ωB97M-V//PBE0-D3(BJ) gives the gas-phase reaction SnCl3(NEtMe) → SnCl3(NHMe) + C2H4 (remark: not checked against measurements) a Δ‡H at 298 K (one step) of 291.6 kJ mol⁻¹, an activation Gibbs energy ΔG‡ at 298 K and 1 bar for a single step of 290 kJ mol⁻¹, an activation Gibbs energy ΔG‡ at 500 K and 1 bar for a single step of 290 kJ mol⁻¹ and an activation Gibbs energy ΔG‡ at 700 K and 1 bar for a single step of 290 kJ mol⁻¹.
LAK on r2SCAN geometries gives an O atom (bonded to 2 In, 1 Ga and 1 Zn; 3.30 Å from the defect) at an O vacancy (charge +2; the missing O was bonded to 2 Ga and 1 Zn; nearest metals Ga at 2.3 Å, Zn at 2.4 Å, Ga at 2.4 Å, Ga at 3.1 Å and In at 3.5 Å) in amorphous InGaZnO4 (remark: such values missed their lab check; a learned potential made the glass; the sign means little, as η is near 1) a C_Q(¹⁷O) of 1.62 MHz.
B2GP-PLYP-D3(BJ)//ωB97X-D3(BJ) predicts that dissociative electron capture by gaseous TiBr2 to give TiBr + Br⁻ (remark: not checked against measurements) has a 0 K thermochemical threshold energy of 1.20 eV.
transition-state theory on r2SCAN-D4//PBE0-D3(BJ) gives the gas-phase reaction As(OtBu)3 + NH3 → As(NH2)(OtBu)2 + tBuOH (remark: not checked against measurements; the barrier from the reactants' complex may be much higher) a log10 k_eff (s⁻¹) per molecule at 100 Pa co-reactant pressure and 200 °C of -13.5, a log10 k_eff (s⁻¹) per molecule at 100 Pa co-reactant pressure and 300 °C of -10.8 and a log10 k_eff (s⁻¹) per molecule at 100 Pa co-reactant pressure and 400 °C of -8.9.
r2SCAN predicts that N on Se's site next to N on Se's site in 2H-WSe2 (P63/mmc) (2H polytype, at the measured lattice, charge 0) (remark: such values missed their lab check, which had only other elements) has an initial-state chemical shift of the tungsten 4f binding energy for one atom 1.2 Å from the centre of the defect, referenced to the perfect lattice of 0.34 eV, a W 4f ΔBE (initial state, defective minus perfect crystal, 2-atom average at 2.6 Å from the defect center) of 0.04 eV, a selenium 3d initial-state core-level shift (CLS) in binding energy with respect to the pristine crystal, for the one atom with the lower value among 2 inequivalent types 2.8 Å from the center of the defect of -0.19 eV, an initial-state chemical shift of the selenium 3d binding energy, referenced to the perfect lattice, for the atom with the higher value of 2 distinct kinds lying 2.8 Å from the centre of the defect of 0.01 eV, a Se 3d ΔBE (initial state, defective minus perfect crystal, 2-atom average at 3.2 Å from the defect center) of -0.12 eV and a W 4f ΔBE (initial state, defective minus perfect crystal, 2-atom average at 3.4 Å from the defect center) of 0.17 eV.
dielectric-dependent range-separated hybrid r2SCAN gives the V_S–V_S vacancy pair (adjacent sites, same plane) in free-standing puckered ML SnS (remark: the same atoms are lower as another defect; such values missed their lab check) a (0/-) acceptor level above the valence band of 2.04 eV, a (0/-) acceptor level below the conduction band of 1.05 eV and a (0/-1) charge transition level relative to the vacuum level of -3.63 eV.
r2SCAN+rVV10 gives an inhibitor layer of CF3COOH (bound by CF3COOH → C2OF3* + O* + ½ H2) on bare molybdenum(110) (surface cell area 1.54 nm²) (remark: this method missed its lab check on layers' densities and losses; the first product reacted further) a reaction energy per added molecule from 3.9 to 4.6 per nm² of -1.32 eV.
r2SCAN+rVV10 gives a freestanding ZrO2 membrane with (111) faces and 5 cation layers, derived from the polar oIII polymorph (Pca2_1) (polar axis along c, 2 H2O adsorbed on each surface and 1 H⁺ transferred from the positive to the negative surface per 46 Å² cell) (remark: the same calculation in HSE06 missed its lab check; sensitive to the arrangement of H; the k-mesh can miss a band edge) an ionization energy from the bulk VBM at the positive polar surface of 6.10 eV and a bulk-referenced IP on the negative side of the polarization of 6.58 eV.
HISS predicts that interstitial F in amorphous In-Ga-Zn-O with an In:Ga:Zn atomic ratio of 5:1:6 (fluoride site at q = -1, bond lengths F–Zn 2.12 Å and F–In 2.12 Å, E_F at the CBM, referenced to ½F2) (remark: a learned potential made the glass; not checked against measurements; one site in one model) has a formation energy of the defect in the -1 charge state of -3.51 eV.
HSE06 (partly with r2SCAN force constants) + T-matrix and Boltzmann transport predicts that the Pt_Al defect in alpha-alumina (defects of charge +1 at 1×10²⁰ cm⁻³, no scattering by free electrons or holes, mean over crystal directions) (remark: the same calculation in r2SCAN missed its lab check on dopants that give free carriers; the defect's scattering is probably a little low) has a lattice thermal conductivity at 300 K with a boundary scattering length of 20 nm of 10.4 W/m-K, a lattice thermal conductivity at 300 K with a boundary scattering length of 100 nm of 15.0 W/m-K and a lattice thermal conductivity at 300 K with a boundary scattering length of 1000 nm of 20.6 W/m-K.
HSE06 (relaxed in HSE06) + transition-state theory with r2SCAN prefactors gives H interstitial defect in amorphous In2O3 (independent structural model 6 with 180 atoms) (remark: a learned potential made the glass; the activation energy is too high, to judge by measurements) a log10 D (cm²/s) at 100 °C, q = +1 of -19.3, a log10 D (cm²/s) at 200 °C, q = +1 of -15.6, a log10 D (cm²/s) at 300 °C, q = +1 of -13.1 and a log10 D (cm²/s) at 400 °C, q = +1 of -11.4.
rev-vdW-DF2 gives the reaction Ru(chd)(CO)3* → Ru(CO)3* + chd* on Ru(0001) (chd: 1,3-cyclohexadiene) (remark: this method puts whole depositions too far uphill) a reaction energy relative to isolated adsorbed species, without coadsorbate interactions of -0.57 eV.
r2SCAN predicts that diffusion of the Al vacancy along the (112)[1-10] symmetric tilt grain boundary in θ-CuAl2 (remark: not checked against measurements) has a ΔE_seg (reference: same defect in bulk CuAl2, negative = segregation favored) of -1.24 eV.
HSE06 on r2SCAN geometries predicts that the 36 Zn atoms in amorphous In-Ga-Zn oxide (In:Ga:Zn = 1:1:2) (defect-free, quenched sample 6) (remark: such values missed their lab check; a learned potential made the glass) has an average magnitude of the ⁶⁷Zn quadrupole coupling constant C_Q over all Zn atoms of 22.1 MHz, a ⟨abs(C_Q)⟩ of ⁶⁷Zn over the 29 sites with 4 Zn–O bonds each of 22.7 MHz and a ⟨abs(C_Q)⟩ of ⁶⁷Zn over the 7 sites with 5 Zn–O bonds each of 19.8 MHz.
HSE06 ΔSCF predicts that an N atom (bonded to 4 Si at 1.83 to 1.95 Å; 5.4 Å from the defect's centre; 0.6 Å into the amorphous Si3N4 from the interface) at a Si vacancy with added 2 H (charge +1; spin moment 1 μB; 3.8 Å into the Si from the interface) in a stack of Si3N4-covered Si(001) (remark: atoms' shifts narrowly missed their lab check; one small model of the interface; the mean of any spin-split line) has a N 1s chemical shift from the average binding energy in the bulk-like region of the amorphous Si3N4 in the absence of the defect of 1.58 eV.
r2SCAN+rVV10 gives a free-standing (111) film of 2 cation layers cut from brookite (Pbca) TiO2 (indexed on a 9.2 × 5.4 × 5.1 Å cell, bare) (remark: not checked against measurements; these methods wrongly put other TiO2 phases below rutile) an energy above the bulk P42/mnm rutile phase of 679.9 meV per cation and an E_bulk(parent crystal) − E_bulk(rutile, P42/mnm) of -15.8 meV per cation.